First-principles data

Compound & Space group & System & Method & Change of the net moment by a vacancy [μB] \\
\hline
Ca6Sc15Th2HfO32 & Pm & neutral O vacancy & r2SCAN & 0.00 \\